Simulation summary

## F occupying the oxygen site in a-InGaZnO4 cooled from the melt at 3 K/ps, first shell of the O site before the defect is introduced: Zn at 1.97 Å, In at 2.10, 2.27 and 2.45 Å
r2SCAN results
remark: a learned potential made the glass; not checked against measurements; one site in one model
Fermi level, counted upwards from the conduction band minimum, at which the ion takes two electrons and parts into a neutral O vacancy and a distant ion (charge +1): 0.98 eV